DFT results

* YZn4Ga3 [P4/mmm]: DFT-r2SCAN number of 4d electrons per yttrium atom in filled states 2.2, barycentre of the filled part of the Y 4d band referenced to the Fermi energy -2.46 eV, number of 3d electrons per zinc atom in filled states 9.9, barycentre of the filled part of the Zn 3d band referenced to the Fermi energy -7.73 eV, number of 4s electrons per gallium atom in filled states 1.4, barycentre of the filled part of the Ga 4s band referenced to the Fermi energy -7.12 eV